Calculated properties

| crystal | case | theory | remark | result |
|---|---|---|---|---|
| tetragonal HfO₂(001)/CaZnF₄(001) | - | r2SCAN+rVV10 with HSE06 band edges | - | valence-band edge of HfO₂ above that of CaZnF₄ 1.63 eV; conduction-band edge of HfO₂ above that of CaZnF₄ 0.11 eV |
| P21/m Ir4Si5(100) on P63/mmc MoTe2(0001) | - | r2SCAN+rVV10 with HSE06 band edges | this method failed a lab check: a barrier's change between two metals on one substrate | electron barrier height 0.31 eV; hole barrier height 0.90 eV |
| GaAs0.1875P0.8125/GaP0.8125Sb0.1875 on GaP(001) | - | HSE06 + SOC | - | conduction-band edge of GaP₀.₈₁₂₅Sb₀.₁₈₇₅ above that of GaAs₀.₁₈₇₅P₀.₈₁₂₅ -0.126 eV; valence-band edge of GaAs₀.₁₈₇₅P₀.₈₁₂₅ above that of GaP₀.₈₁₂₅Sb₀.₁₈₇₅ -0.476 eV; theoretical band gap of GaAs₀.₁₈₇₅P₀.₈₁₂₅ 2.042 eV; theoretical band gap of GaP₀.₈₁₂₅Sb₀.₁₈₇₅ 1.440 eV |
| HoTl(100)/hexagonal Si₃N₄(101̄0) contact | - | r2SCAN+rVV10 with HSE06 band edges | this method failed a lab check: a barrier's change between two metals on one substrate; 4f levels left out | electron barrier height 2.97 eV; hole barrier height 2.82 eV |
| ZnS₁₋ₓTeₓ (x = 0.625)–CdS₁₋ₓSeₓ (x = 0.25) heterointerface, (001) orientation, at the in-plane lattice constant of InP | - | HSE06 + SOC | - | conduction-band edge of CdS₀.₇₅Se₀.₂₅ above that of ZnS₀.₃₇₅Te₀.₆₂₅ -0.957 eV; valence-band edge of ZnS₀.₃₇₅Te₀.₆₂₅ above that of CdS₀.₇₅Se₀.₂₅ 0.954 eV; theoretical band gap of ZnS₀.₃₇₅Te₀.₆₂₅ 1.851 eV; theoretical band gap of CdS₀.₇₅Se₀.₂₅ 1.848 eV |
| Be in place of Ge or Si at the interface of Ge on Si(001) | 1.69×10¹⁴ per cm² | r2SCAN meta-GGA | - | interface segregation energy E_seg with respect to bulk Si -1.07 eV; interface segregation energy E_seg with respect to bulk Ge 0.24 eV; solute energy difference (germanium interior minus silicon interior) -1.31 eV |
| LaB₆(111)/HfRu(111) | - | r2SCAN+rVV10 | - | work of separation 2.99 J/m2; shortest distance across the interface 2.11 Å; Φ(LaB₆) − Φ(HfRu) -0.42 eV |
| Ni₃P(100)/Rh₂S₃(100) contact | - | r2SCAN+rVV10 with HSE06 band edges | this method failed a lab check: a barrier's change between two metals on one substrate | electron barrier height 0.65 eV; hole barrier height 0.49 eV |
| Al-terminated Nb₂AlC(0001)–Ca(001) interface | - | r2SCAN+rVV10 | - | work of separation 1.66 J/m2; min(W_sep, 2γ_metal) 1.10 J/m2; wetting angle 0 degrees; equilibrium interface separation d_eq 2.31 Å |
| LaIr2 on 4H-SiC(0001) | - | r2SCAN meta-GGA | - | interface energy per unit area 1.15 J/m2 |
| Hf₃Si₂/Si(001) stack | - | r2SCAN meta-GGA | - | interface energy per unit area 1.18 J/m2 |
| CdₓMg₁₋ₓSe (x = 0.5)–GaSb heterointerface, (110) orientation, at the in-plane lattice constant of GaSb | - | HSE06 + SOC | - | valence-band edge of Cd₀.₅Mg₀.₅Se above that of GaSb -1.955 eV; theoretical band gap of Cd₀.₅Mg₀.₅Se 2.240 eV; theoretical band gap of GaSb 0.593 eV |
| C2/m Al2O3(100) on Cm InGa3N4(010) [wurtzite (11-20)] | - | r2SCAN+rVV10 | - | work of separation 0.78 J/m2; shortest distance across the interface 2.03 Å; interface dipole potential step ΔV 0.38 eV |
| Ir(111)/Al₄C₃(0001) contact | - | r2SCAN+rVV10 with HSE06 band edges | this method failed a lab check: a barrier's change between two metals on one substrate | electron barrier height 0.97 eV; hole barrier height 1.17 eV |
| P4/mmm TiAlN2(001) [rock salt (100)] on I-4 Cu2ZnGeTe4(001) | - | r2SCAN+rVV10 | this method failed a lab check: work of separation | work of separation 1.74 J/m2 |
| CuAu(101) on Y2O3(110) (bixbyite structure) | - | r2SCAN+rVV10 | this method failed a lab check: a work of adhesion's change between two substrates | work of separation 1.09 J/m2; min(W_sep, 2γ_metal) 1.09 J/m2; wetting angle 103 degrees |
| Ca₄P₂O(001)/CsH(100) | - | r2SCAN+rVV10 | - | work of separation 0.78 J/m2; shortest distance across the interface 2.41 Å; interface dipole potential step ΔV 2.20 eV |
| Ag(111)/BiGaO₃(100) contact | - | r2SCAN+rVV10 with HSE06 band edges | this method failed a lab check: a barrier's change between two metals on one substrate | electron barrier height 0.69 eV; hole barrier height 2.25 eV |
| Y₂C/InAlAs₂(001) stack | - | r2SCAN with HSE06 band edges | this method failed its lab check | electron barrier height 0.01 eV; hole barrier height 1.35 eV |
| In in place of Ge at the interface of NiGe(101) on Ge(111) | 1.79×10¹⁴ per cm² | HSE06 hybrid DFT | an idealized interface; the same calculation in r2SCAN failed its lab check | barrier height for electrons (Φ_B,n) 0.57 eV; Φ_Bp 0.18 eV |
| Pnma MoO3(100) on P-3m1 CaZn2P2(10-11) | - | r2SCAN+rVV10 | - | work of separation 0.75 J/m2; shortest distance across the interface 2.06 Å; interface dipole potential step ΔV 2.30 eV |
| I-42d MgGeP2(110) on I-42d AgGaS2(110), fit 2 | - | HSE06 hybrid DFT | this method missed its lab check | valence-band edge of MgGeP₂ above that of AgGaS₂ 0.56 eV; conduction-band edge of MgGeP₂ above that of AgGaS₂ 0.37 eV |
| RuO₂/GaN(0001) stack | - | r2SCAN meta-GGA | - | interface energy per unit area -1.22 J/m2 |
| a-Si₀.₇Sr₀.₃O₁.₂₄N₀.₃₁/GaN interface | - | r2SCAN meta-GGA | a learned potential made the glass | insulator density 3.085 g/cm³; relative permittivity of the insulating film at optical frequencies 2.659 |